DFT results

Compound  Case  Functional  Remark  Result
freestanding (011)-oriented ZrO₂ thin film 8 cation layers thick, cut from the ferroelectric orthorhombic Pca2_1 phase  spontaneous polarization along c, positive termination takes up 1 NH₂⁻ and negative termination 1 H⁺, both per 38 Å²  LDA on r2SCAN+rVV10 geometries  not checked against measurements; the bare film is only metastable  ΔE_rxn per pair of charges added to the faces (clean-slab reference, NH₃ consumed, exothermic if negative) -2.131 eV
freestanding (101)-oriented HfO₂ thin film 8 cation layers thick, cut from the ferroelectric orthorhombic Pca2_1 phase  spontaneous polarization along c, positive termination takes up 1 OH⁻ and negative termination 1 H⁺, both per 36 Å²  HSE06 on r2SCAN+rVV10 geometries  not checked against measurements; the bare film is only metastable  ΔE_rxn per pair of charges added to the faces (clean-slab reference, H₂O consumed, exothermic if negative) -3.070 eV
a free-standing (101) film of 8 cation layers cut from polar orthorhombic (Pca21) Hf0.5Zr0.5O2  polar axis c, Hf and Zr in alternate planes, 1×2 cell, with 1 × (F⁻ added on the positive face and O replaced by F on the negative face) per 74 Å² cell  PBEsol on r2SCAN+rVV10 geometries  not checked against measurements; includes the effect of the field from its faces' net charge; the bare film is only metastable  ΔE per added surface charge pair vs. the bare slab (HF consumed, H₂O released, ΔE < 0 is favorable) -4.476 eV